corundum (Al2O3), V_{O}-N_{O}, charge 0, spin 1/2, about C1 symmetry, nucleus: O with 4 Al at 1.88 to 2.00 Å, 1.94 Å from the atom with the most spin / hybrid DFT (HSE06) / principal component of A(¹⁷O) with the smallest absolute value: -24.7 MHz / intermediate-magnitude principal value of the ¹⁷O hyperfine tensor: -24.8 MHz / ¹⁷O A-tensor eigenvalue of largest magnitude: -37.9 MHz / core spin-polarisation contribution to A_iso(¹⁷O): 2.94 MHz